Computed values

1. Rh2PtZn3 (P-3m1): r²SCAN PDOS(E_F) of rhodium 4d orbitals per eV per atom of Rh 0.62, PDOS(E_F) of platinum 5d orbitals per eV per atom of Pt 0.21, PDOS(E_F) of zinc 3d orbitals per eV per atom of Zn 0.015
2. NdAg2Ge2 (I4/mmm): r²SCAN PDOS(E_F) of neodymium 5d orbitals per eV per atom of Nd 0.40, PDOS(E_F) of silver 4d orbitals per eV per atom of Ag 0.044, PDOS(E_F) of germanium 4s orbitals per eV per atom of Ge 0.020, PDOS(E_F) of germanium 4p orbitals per eV per atom of Ge 0.21
3. Sc5TeSe4 (Immm): r²SCAN PDOS(E_F) of scandium 3d orbitals per eV per atom of Sc 1.12, PDOS(E_F) of tellurium 5s orbitals per eV per atom of Te 0.008, PDOS(E_F) of tellurium 5p orbitals per eV per atom of Te 0.073, PDOS(E_F) of selenium 4p orbitals per eV per atom of Se 0.066
4. Ba5Ag2In (I4/mcm): r²SCAN PDOS(E_F) of barium 5d orbitals per eV per atom of Ba 0.81, PDOS(E_F) of silver 4d orbitals per eV per atom of Ag 0.025, PDOS(E_F) of indium 5s orbitals per eV per atom of In 0.024, PDOS(E_F) of indium 5p orbitals per eV per atom of In 1.17
5. Pd6Pt2Ge (P-1): r²SCAN PDOS(E_F) of palladium 4d orbitals per eV per atom of Pd 1.11, PDOS(E_F) of platinum 5d orbitals per eV per atom of Pt 1.36, PDOS(E_F) of germanium 4s orbitals per eV per atom of Ge 0.17, PDOS(E_F) of germanium 4p orbitals per eV per atom of Ge 0.18
6. V2RuRh (C2/m): r²SCAN PDOS(E_F) of vanadium 3d orbitals per eV per atom of V 0.54, PDOS(E_F) of ruthenium 4d orbitals per eV per atom of Ru 0.24, PDOS(E_F) of rhodium 4d orbitals per eV per atom of Rh 0.19
7. Ni6Pd2Pt (P42/mnm): r²SCAN PDOS(E_F) of nickel 3d orbitals per eV per atom of Ni 0.94, PDOS(E_F) of palladium 4d orbitals per eV per atom of Pd 0.40, PDOS(E_F) of platinum 5d orbitals per eV per atom of Pt 0.49
8. BaAu2GaGe (P4/nmm): r²SCAN PDOS(E_F) of barium 5d orbitals per eV per atom of Ba 0.54, PDOS(E_F) of gold 5d orbitals per eV per atom of Au 0.12, PDOS(E_F) of gallium 4s orbitals per eV per atom of Ga 0.056, PDOS(E_F) of gallium 4p orbitals per eV per atom of Ga 0.54, PDOS(E_F) of germanium 4s orbitals per eV per atom of Ge 0.036, PDOS(E_F) of germanium 4p orbitals per eV per atom of Ge 0.63